First-principles data

Compound & Case & Functional & Remark & Result \\
\hline
bare W(110) surface & reaction HfCp(NMe2)3 → C11H22HfN3* + H* (by C-H scission; HfCp(NMe2)3 = (cyclopentadienyl)tris(dimethylamido)hafnium) at a full inhibitor layer of hexafluoroacetylacetone (enol) (bound by Hhfac → C5HO2F6* + ½ H2; 2.0 per nm²), less one molecule per cell,, simulation cell cross-section 1.48 nm² & r2SCAN+rVV10 & an unconfirmed saddle & reacting C-H distance at the transition state 1.56 Å; reacting H-W distance at the transition state 1.82 Å; reacting C-W distance at the transition state 2.22 Å \\
bare Cu(111) surface & reaction HfCp(NMe2)3 → C11H22HfN3* + H* (by C-H scission; HfCp(NMe2)3 = (cyclopentadienyl)tris(dimethylamido)hafnium) at a full inhibitor layer of trichloro(propyl)silane (bound by Si(nPr)Cl3 → SiC3H7Cl2* + Cl*; 2.0 per nm²), simulation cell cross-section 1.48 nm² & r2SCAN+rVV10 & the inhibitors move aside, over an unknown barrier & reacting C-H distance at the transition state 1.78 Å; reacting H-Cu distance at the transition state 1.76 Å; reacting C-Cu distance at the transition state 3.22 Å \\
bare Ru(0001) surface & reaction HfCp(NMe2)3 → C11H22HfN3* + H* (by C-H scission; HfCp(NMe2)3 = (cyclopentadienyl)tris(dimethylamido)hafnium) at a full inhibitor layer of C6H6 (bound by C6H6 → C6H6*; 2.5 per nm²), simulation cell cross-section 1.57 nm² & r2SCAN+rVV10 & the inhibitors move aside, over an unknown barrier & reacting C-H distance at the transition state 1.63 Å; reacting H-Ru distance at the transition state 1.74 Å; reacting C-Ru distance at the transition state 2.57 Å \\